| formula | symmetry | theory | ρ<sub>calc</sub> [g/cm^3] | electronic DOS g(E<sub>F</sub>) [per eV per atom] |
|---|---|---|---|---|
| LiSr<sub>2</sub>Rh | Fm-3m | DFT-PBEsol | 4.63 | 0.18 |